Calculated properties

We ran r²SCAN on hexagonal YIr₂Al₃ (P6/mmm, hexagonal) and found that its volume per atom is 17.1 A^3/atom.
When tetragonal Rb₂KFeOF₅ (I4mm, tetragonal) is calculated with r²SCAN+U, the volume per atom is 17.0 A^3/atom.
We ran r²SCAN+U on trigonal MgNiCoF₆ (P3̄1c, trigonal) and found that its volume per atom is 11.0 A^3/atom.
When trigonal Ta₃SeCl₇ (P3m1, trigonal) is calculated with r²SCAN+rVV10, the volume per atom is 22.8 A^3/atom.
When orthorhombic CaLaZn₄ (Imm2, orthorhombic) is calculated with r²SCAN, the volume per atom is 21.6 A^3/atom.
When orthorhombic La₂Pt₃Al₅ (Ibam, orthorhombic) is calculated with r²SCAN, the volume per atom is 19.6 A^3/atom.
When CaLaBiO (P4/nmm) is calculated with r²SCAN+rVV10, the volume per atom is 25.4 A^3/atom.
We ran r²SCAN on trigonal Hf₃ZrC₂S₂ (P3m1, trigonal) and found that its volume per atom is 15.0 A^3/atom.